First-principles data

With LAK, we obtain for LaAs₃O₈ in Cm (remark: doubtful: it includes the strain energy of another functional's geometry) a formation energy from the elements of -1.7 eV/atom.
Calculations on CuSrF₃ in P2/m with PET-MAD-S 1.6 (machine-learned potential) (remark: doubtful: it relaxed to a cell whose proportions differ from the given one's by over 8%) yield a formation energy from the elements of -2.9 eV/atom.
Calculations on ordered CrS₀.₅Se₀.₅ in P4mm with SevenNet-l3i5 (machine-learned potential) (remark: doubtful: it includes the strain energy of another functional's geometry) yield a formation energy from the elements of -0.4 eV/atom.
With DFT (PBE), we obtain for TiSiO4 in P-3m1 a formation energy from the elements of -2.9 eV/atom.
With DFT (PBE), we obtain for Ca2TiSnO6 in Fm-3m (remark: doubtful: it includes the strain energy of another functional's geometry) a formation energy from the elements of -2.5 eV/atom.
With DFT (PBEsol), we obtain for BiNbO₄ (bismuth niobate) in Cmmm a formation energy from the elements of -2.1 eV/atom.
Calculations on Sn₂LaKO₆ in P4/mmm with PBE+D3 (remark: doubtful: it includes the strain energy of another functional's geometry) yield a formation energy from the elements of -2.2 eV/atom.
With revPBE, we obtain for Zr2PtZn in P4mm a formation energy from the elements of -0.6 eV/atom.
Calculations on MoRu2Al in Fm-3m with DFT (PBEsol) yield a formation energy from the elements of -0.3 eV/atom.
Calculations on Hf4Se3S5 in P3m1 with PBEsol+D3(BJ) yield a formation energy from the elements of -1.6 eV/atom.
Calculations on LiInTe₂ (lithium indium telluride) in R3̄m with DFT (PBEsol) yield a formation energy from the elements of -0.5 eV/atom.
With SCAN, we obtain for AlInAsSb in R3m a formation energy from the elements of -0.3 eV/atom.
With MACE-MPA-0 (machine-learned potential), we obtain for NbMnN in I-4m2 a formation energy from the elements of -0.5 eV/atom.
With r2SCAN+SOC, we obtain for AlInPAs in P4̄m2 (remark: doubtful: it includes the strain energy of another functional's geometry) a formation energy from the elements of -0.5 eV/atom.
With LAK, we obtain for LiZnH2 in P4/mmm a formation energy from the elements of 0.0 eV/atom.
With MACE-MPA-0 (machine-learned potential), we obtain for Hf3MoN2 in Amm2 a formation energy from the elements of -1.1 eV/atom.
With DFT (PBEsol), we obtain for K4PbI6 in Pbam a formation energy from the elements of -1.4 eV/atom.
Calculations on Pb₃SnSe₂Te₂ in C2/m with DFT-LDA (remark: doubtful: it includes the strain energy of another functional's geometry) yield a formation energy from the elements of -0.4 eV/atom.
With SevenNet-0 (machine-learned potential), we obtain for Sn₃CuAu₂ in R3̄c a formation energy from the elements of -0.1 eV/atom.
With SCAN, we obtain for ordered Al₀.₂₅In₀.₇₅As in Cm (remark: doubtful: it includes the strain energy of another functional's geometry) a formation energy from the elements of -0.4 eV/atom.
With MS2, we obtain for NiCoRuSi₆ in Imm2 (remark: doubtful: it includes the strain energy of another functional's geometry) a formation energy from the elements of -0.2 eV/atom.
With DFT (PBEsol), we obtain for ScGa₃O₆ in R3 (ordered, space group R3, 39% unlike pairs) a formation energy from the elements of -2.3 eV/atom.
Calculations on Heusler InAu₂Lu with PET-OMAD-S (machine-learned potential) yield a formation energy from the elements of -0.6 eV/atom.
With RPBE, we obtain for AlGaIn₂O₆ in R3 a formation energy from the elements of -1.8 eV/atom.
With DFT (PBE), we obtain for NiCo₆Rh in Pm (remark: doubtful: it includes the strain energy of another functional's geometry) a formation energy from the elements of 0.1 eV/atom.
With WC, we obtain for Bi₂Mg₂Ca in P3̄m1 (remark: doubtful: it includes the strain energy of another functional's geometry) a formation energy from the elements of -0.6 eV/atom.
Calculations on Zr₂HfN₃ in P3̄m1 with MACE-MPA-0 (machine-learned potential) yield a formation energy from the elements of -1.8 eV/atom.
With PET-MAD-S 1.6 (machine-learned potential), we obtain for Ti₅SiN₈ in R3̄m a formation energy from the elements of -1.5 eV/atom.
Calculations on Hf2TiZrO8 in P2/m with DFT (PBE) yield a formation energy from the elements of -3.4 eV/atom.
With MACE-MPA-0 (machine-learned potential), we obtain for In5N2P2As in I-4m2 a formation energy from the elements of 0.0 eV/atom.
Calculations on Ni₂LaDyC₄ in Amm2 with DFT (PBEsol) yield a formation energy from the elements of -0.4 eV/atom.
Calculations on Al₂NiCo in P4/mmm with MACE-MPA-0 (machine-learned potential) yield a formation energy from the elements of -0.6 eV/atom.